DFT results

| crystal | symmetry | system | functional | remark | calculated widest gap near the Fermi level [eV] | calculated gap between filled and empty levels [eV] |
|---|---|---|---|---|---|---|
| Pb$_8$STe$_7$ | P$\bar{1}$ | substitutional antimony impurity at the lead site (Sb$_{Pb}$) (site 2 of 4), 1/16 substitution | HSE | doubtful: the cells may differ in a second way, such as a distortion that only some of them made, so their differences needn't come from the stated change | 0.897 | 0.000 |